Task: estimate the DD-PBE0 on HSE06 geometries result for interstitial Ag in 4H-SiC (P63mc) (4H polytype, charge 0, spin 1/2, about Cs symmetry, nucleus: C with 3 Si at 1.77 to 1.85 Å and 1 Ag at 2.00 Å, 3.34 Å from the atom with the most spin) (remark: this charge is never the stable one).
Answer: isotropic ¹³C hyperfine coupling constant 6.01 MHz, axial component b of the carbon-13 hyperfine tensor (A∥ = a + 2b) 6.20 MHz and atomic spin population (Voronoi partitioning) 0.057 electrons